DFT results

crystal  symmetry  functional  formation energy [eV per atom]
LaYGaAl  Amm2  PBEsol  -0.5
WRu3  P4/mmm  HSE06  0.1
Be2P2Sr  No. 164  PET-OMat-S (machine-learned potential)  -0.7
NbSi6W2  No. 21  HSE06  -0.4